{"formula": "Co2RhIrMo4", "sg": "P4/nmm", "case": "2/2 superlattice", "xc": "GGA-PBEsol", "atomic volume [A^3/atom]": 13.5}
{"formula": "In3AgSb2Se2", "sg": "P-4m2", "xc": "PET-OMAD-S (machine-learned potential)", "atomic volume [A^3/atom]": 30.8}
{"formula": "InBAl4P2Sb4", "sg": "Pmm2", "case": "2/2 superlattice", "xc": "r²SCAN", "atomic volume [A^3/atom]": 25.2}
{"formula": "Sr4CaCdN2Bi2", "sg": "P4/mmm", "case": "2 + 2 superlattice", "xc": "GGA-PBEsol", "atomic volume [A^3/atom]": 25.5}